Simulation summary

Within r²SCAN, a magnesium–hydrogen defect pair (Mg_Si–H_i) in beta-Si3N4 (in the q = -1 charge state) is found to have a Bader effective charge of an individual N atom at a distance of 3.0 Å from the defect center of -2.31 e, a Bader effective charge of an individual Si atom at a distance of 3.2 Å from the defect center of 3.09 e, an avg. Bader charge (2 Si sites, 3.3 Å from defect center) of 3.08 e, a Bader effective charge of an individual N atom at a distance of 3.3 Å from the defect center of -2.31 e, a Bader effective charge of an individual Si atom at a distance of 3.4 Å from the defect center of 3.08 e and a Bader effective charge of an individual Si atom at a distance of 3.6 Å from the defect center of 3.09 e.